formula, space group, system, experiment, functional, remark, result
CoCu₂(112̄0) surface, "P6̄m2, No. 187", 4.9 Å thin film, -, HSE06 hybrid DFT, doubtful: it includes the strain energy of another functional's geometry, surface energy σ 1.58 J/m2
ilmenite NiTiO3, R-3, "Sc substituting for Ni, 25% Sc", -, DFT (PBEsol), not the ground state, total spin magnetic moment of the cell 5 Bohr magnetons; maximum site-projected spin moment 1.392 Bohr magnetons
HfZr₂S₄Se₂, "P3̄m1, No. 164", "point defect Se_S⁰ (next to 3 Zr), supercell of 36 atoms", -, HISS+SOC, -, calculated widest band gap in the vicinity of the Fermi level 1.328 eV; calculated ε(lowest unoccupied) − ε(highest occupied) 1.328 eV
ordered Nb₂W₂.₅Mo₀.₅(110) surface, "P4/mmm, No. 123", 9.0 Å thin film, -, DFT (PBEsol), doubtful, mean density of states in a window of roughly ±0.2 eV centred on EF 0.751 states/eV per atom
half-Heusler ZrIrAs(110) surface, -, 12.9 Å thin film, -, HSE12s, -, calculated Eg 0.30 eV
Ta8Co, I4/mmm, -, -, DFT (PBEsol), -, minimum optical phonon frequency ω_min at the Γ point (imaginary modes negative) 87.48 cm^-1
chalcopyrite silver gallium telluride, -, "point defect Mo_Ag, on 1 of 8 sublattice sites", -, DFT-LDA, doubtful: it includes the strain energy of another functional's geometry, energy of substitution 2.84 eV
silica (SiO₂), "P1, No. 1", -, SiO2 (phase not stated): band gap 9.0 eV (300 K), HSE06 hybrid DFT, -, calculated widest band gap in the vicinity of the Fermi level 7.548 eV; calculated ε(lowest unoccupied) − ε(highest occupied) 7.548 eV